| Compound | Space group | System | Theory | Remark | Result | experimental value |
|---|---|---|---|---|---|---|
| MgTiS₃ | P1, no. 1 | strained +2.25% in shear between [100] and [010] | MACE-MPA-0 (machine-learned potential) | - | energy relative to the unstrained cell 1.000 meV/atom; shear stress 0.703 GPa | - |
| GeBiSbSe₄ | - | freestanding sheet | PBEsol | - | mean distance to the nearest neighbour 2.775 Å; height between the outermost atoms 10.37 Å; lattice constant a 3.985 Å; mean distance from the Se site to its first shell of neighbours 2.886 Å | - |
| Sc2BiO4Cl | P4/mmm | - | rev-vdW-DF2 | - | calculated smallest direct gap 2.458 eV | - |
| CaZnAsF | P6̄m2, no. 187 | 6 GPa | PBEsol | - | density 3.755 g/cm³; mean distance to the nearest neighbour 2.207 Å; mean distance from the Ca site to its 5 nearest neighbours 2.546 Å | - |
| Ag₂CdGeSe₄ | I4̄2m, no. 121 | - | SevenNet-l3i5+D3(BJ) (machine-learned potential) | - | lowest optical phonon at the zone centre (negative if imaginary) 18.04 cm⁻¹ | - |
| TaWN₂ | P6̄, no. 174 | - | LDA | - | density of states within about 0.4 eV of the Fermi level 0.475 states/eV per atom | - |
| GdMn₂ | F4̄3m, no. 216 | - | PET-OMat-S (machine-learned potential) | not the ground state | volume 16.5 Å³/atom | - |
| Ba₃ZnP₂S | P4/mmm, no. 123 | 1.5 GPa | PBE0 | - | calculated smallest direct gap 2.066 eV | - |
| Sn₂SSe | R3̄m, no. 166 | - | PBE | - | volume 26.3 Å³/atom | - |
| TiWO₄ | Cmmm, no. 65 | -1.2% biaxial strain parallel to (001) | revPBE | - | density of states within about 0.2 eV of the Fermi level 0.633 states/eV per atom | - |
| L12-ordered AgAu₃ | - | +0.5% biaxial strain parallel to (001) | PBEsol | - | volume 16.9 Å³/atom | - |
| V₃W₄N₇ | P3m1, no. 156 | -0.8% strain applied along the [0001] axis | PBEsol | - | volume 9.3 Å³/atom | - |
| BaPbHf2O6 | P4/mmm | -3% biaxial strain in the (001) plane, other dimensions held | PBE | doubtful | hole mass (harmonic mean over directions) 0.742 m_e | - |
| Ga₃AsSb₂ | Imm2, no. 44 | - | MACE-MPA-0 (machine-learned potential) | - | volume 27.7 Å³/atom | - |
| Hf₃Si₃N₈ | C2, no. 5 | - | PBEsol | - | calculated smallest direct gap 1.768 eV | - |
| wurtzite gallium antimonide | - | - | PBEsol | - | density 5.579 g/cm³; mean distance to the nearest neighbour 2.642 Å; lattice constant a 4.306 Å; lattice constant c 7.098 Å; mean distance from the Sb site to its 4 nearest neighbours 2.645 Å | GaSb (cubic, F-43m): density = 5.61 g/cm³ |